Calculated properties

Task: estimate the RPBE result for Zr diffusion along the coincidence interface of Ru(0001) with Ti-terminated TiN(111) (matched at 16:13 surface cells, rotated by 13.9°, TiN strained by 0.3% and 0.3%) (remark: the same calculation in r2SCAN missed its lab check; an idealized interface).
Answer: segregation energy from its most stable site in bulk Ru (negative if bound) -0.29 eV

Task: estimate the RPBE on r2SCAN+rVV10 geometries result for the short-circuited Rh/o-Hf₀.₅Zr₀.₅O₂/Rh heterostructure (polar Pca2_1 phase, all layers (111)-oriented) (6 cation planes thick, ordered alloy, fcc Rh strained to fit the film, abrupt single-domain model, polarization counted from cubic fluorite, with 1 O removed for each outermost cation at its top interface) (remark: not checked against measurements; such voltages were far off in lab checks, mostly with the wrong sign).
Answer: built-in voltage (top electron barrier minus bottom, at zero displacement field) -0.46 V

Task: estimate the HSE06 result for sodium at the aluminum position (Na_Al) in AlN (charge -1, spin 1/2, about Cs symmetry, nucleus: Na with 4 N at 2.17 to 2.22 Å, part of the defect, 2.22 Å from the atom with the most spin) (remark: the isotropic part lacks core polarization).
Answer: principal ²³Na hyperfine value (smallest in size) 16.5 MHz, principal ²³Na hyperfine value (middle in size) -20.9 MHz and principal ²³Na hyperfine value (largest in size) -20.9 MHz

Task: estimate the ωB97X-D3(BJ) result for gaseous TiCl4(thf) (name: tetrachloro(tetrahydrofuran)titanium).
Answer: zero-point energy 3.440 eV

Task: estimate the PBEsol (partly with r2SCAN force constants) + T-matrix result for titanium at the boron position (Ti_B) in cubic BAs (charge -1, 2 unpaired electrons, Ti relaxed off the site, like an interstitial beside a vacancy) (remark: not checked against measurements; leaves out scattering by the defect's spin or reorientation; from a small supercell, whose images affect the defect strongly; sensitive to a small gap between the defect's levels).
Answer: lowest resonant phonon-scattering frequency (sharp or broad, from the scattering phase shifts) 3.0 THz

Task: estimate the one-shot HSE06 on r2SCAN+rVV10 orbitals and geometries result for an unsupported (0001) slab of corundum-type α-Al₂O₃ (space group R-3c) containing 7 cation layers (indexed on a 4.8 × 4.8 × 13.0 Å cell, 2×2 cell, bare, doped with 1 La for Al per 78 Å² cell, dopants in the second cation layer) (remark: the same calculation in r2SCAN+rVV10 missed its lab check).
Answer: segregation energy from the film's middle (negative if favorable) -1.742 eV per La

Q: What does optB88-vdW give for MoS2 [P63/mmc] (2H polytype, in tension along [0001], other stresses relaxed)?
A: The true tensile stress (at 1% tensile strain) is 0.44 GPa, the true tensile stress (at 2.5% tensile strain) is 0.93 GPa, the true tensile stress (at 5% tensile strain) is 1.46 GPa, the true tensile stress (at 7.5% tensile strain) is 1.77 GPa, the true tensile stress (at 10% tensile strain) is 1.88 GPa and the true tensile stress (at 12.5% tensile strain) is 1.90 GPa.

Task: estimate the binary-encounter-Bethe (BEB) theory on G0W0 levels//ωB97X-D3(BJ) result for gaseous SiPhCl3 (name: trichloro(phenyl)silane) (remark: not checked against measurements).
Answer: total electron-impact ionization cross section at 70 eV 26.3 Å², total electron-impact ionization cross section at 100 eV 25.3 Å², total electron-impact ionization cross section at 200 eV 19.6 Å², total electron-impact ionization cross section at 500 eV 11.3 Å² and total electron-impact ionization cross section at 1000 eV 6.80 Å²

Q: What does a mean-field microkinetic model on r2SCAN+rVV10//rev-vdW-DF2 (worse than guessing on published processes) give for plasma-free ALD of Cu metal on Cu(111) with [CuI]3 and H₂ (doses: 10 Pa for 2 s then 100 Pa for 10 s, with 5 s purges) (remark: this model missed its lab check; growth may be false or begin too cold, as the functionals may put it too far downhill; self-limited growth)?
A: The net Cu growth per cycle (400 °C) is 1.0 atoms/nm².

Q: What does RPBE on r2SCAN geometries give for Ge migration by the vacancy mechanism in MoC [P-6m2] (on Mo's site, paired with a vacancy of Mo) (remark: not checked against measurements)?
A: The solute-vacancy binding energy (positive if they attract) is 0.64 eV.

Q: What does optB88-vdW//rev-vdW-DF2 give for the elementary step Si₃H₈* → SiH₃SiHSiH₃* + H* on the Si termination of NbSi₂(10-12) at 16.3 nm⁻² F precoverage (1.53 nm² cell) (remark: the same calculation in rev-vdW-DF2 missed its lab check on clean surfaces' barriers; the surface itself rearranges; the layer rearranges into a lower form than its reference; it may split as it lands; the layer has a lower arrangement that the search missed; counts from the reactant's rearranged layer; may include a further rebuilding of the surface)?
A: The activation barrier from the adsorbed reactant is 1.11 eV.

Q: What does LDA on r2SCAN+rVV10 geometries give for (0001)-oriented wurtzite Al₀.₇₅Y₀.₂₅N between shorted (111)-oriented nickel electrodes (8 cation planes thick, ordered alloy with zigzag chains of the rarer cation, fcc Ni strained to fit the film, abrupt single-domain model) (remark: not checked against measurements)?
A: The out-of-plane electric field in the film (negative if it opposes the polarization) is 2.0 MV/cm.